{"formula": "amorphous HfO2 with 6.7 OH per 100 Å² of surface", "case": "reaction O-[C2H6ClSi]* + Hf(NMe2)4 → O-Hf(NMe2)3* + [C2H6ClSi]NMe2 (Hf(NMe2)4 = tetrakis(dimethylamido)hafnium) at a full inhibitor layer of dichlorodimethylsilane (bound by SiMe2Cl2 + H* → SiC2H6Cl* + HCl; 3.3 per nm²), less one molecule per cell,, 1.19 nm² cell, gas at 10 Pa", "xc": "transition-state theory on rev-vdW-DF2//r2SCAN+rVV10", "remark": "not checked against measurements; an unconfirmed saddle; one patch of a glass that a learned potential made; with estimated vibrations", "log10(net TOF / s⁻¹) at 150 °C, without competing reactions": -21.2, "log10(net TOF / s⁻¹) at 250 °C, without competing reactions": -18.4, "log10(net TOF / s⁻¹) at 350 °C, without competing reactions": -16.5}
{"formula": "amorphous SiO2 with 4.1 OH per 100 Å² of surface", "case": "reaction O-H* + HfCl4 → O-HfCl3* + HCl at a full inhibitor layer of phenol (bound by phenol + OH* → C6H5O* + H2O; 4.1 per nm²), less one molecule per cell,, 1.45 nm² cell, gas at 10 Pa", "xc": "transition-state theory on ωB97M-V//r2SCAN+rVV10", "remark": "not checked against measurements; one patch of a glass that a learned potential made; the slab has a lower form; with estimated vibrations", "log10(net TOF / s⁻¹) at 150 °C, without competing reactions": -6.1, "log10(net TOF / s⁻¹) at 250 °C, without competing reactions": -5.2, "log10(net TOF / s⁻¹) at 350 °C, without competing reactions": -4.6}